DFT results

tetragonal TiTaNiAu [P4mm] by HISS => calculated band gap 0.00 eV
Pb3S2Se [P21/m] by WC => calculated band gap 0.34 eV
Y2ScHf3Ir6 [Immm] by hybrid DFT (HSE06) => calculated band gap 0.00 eV
trigonal YSc2S3 [P-3m1] by hybrid DFT (HSE06) => calculated band gap 0.00 eV
monoclinic Y3CoTe(0 1 0) slab [P21/m], t_film = 11.6 Å by DFT (r2SCAN) => calculated band gap 0.00 eV
orthorhombic La2PtPd2(0 0 1) slab [Immm], t_film = 4.0 Å by hybrid DFT (HSE06) => calculated band gap 0.00 eV
V3W3Cr2, (010) slab, t_film ≈ 8 Å, surface ∥ parent {110}_tet by HSE12s => calculated band gap 0.00 eV
rhombohedral GaAl4N2As3(11-20) slab [R3m], t_film = 7.3 Å by r2SCAN+rVV10+SOC (remark: doubtful: the cells may differ in a second way, such as a distortion that only some of them made, so their differences needn't come from the stated change) => calculated band gap 1.73 eV
monoclinic InGa4NAs4 [Cm] by hybrid DFT (HSE06) => calculated band gap 0.18 eV
Fe4CoAl, (110) slab, ~8 Å thick, outermost Al replaced by Ga by DFT-PBEsol => calculated band gap 0.00 eV
monoclinic BaPtAuBi2 [P21/m] by r2SCAN+SOC => calculated band gap 0.00 eV
orthorhombic Sc3NiZn2(1 0 0) slab [Cmmm], t_film = 11.6 Å by HISS => calculated band gap 0.00 eV